Computed values

Crystal	System	Method	Remark	Relative energy of the initial state (zero: separated neutral dangling bond and H2 gas molecule) [eV]	TS energy referenced to the separated reactants, neutral dangling bond and gas-phase H2 [eV]	Energy of the reaction-path end point relative to the neutral dangling bond and H2 at infinite separation [eV]	Reaction energy ΔEr with non-interacting reactants and non-interacting products [eV]
a Si dangling bond (backed by three O) near the interface of SiO2 on Si(001) (model 3)	3.6 Å into the amorphous SiO2 from interface 2, total charge 0, reaction: Si• + H2 → Si-H + H	r2SCAN	one path at one site in one model; the same calculation in HSE06 missed its lab check	-0.02	0.44	0.37	0.44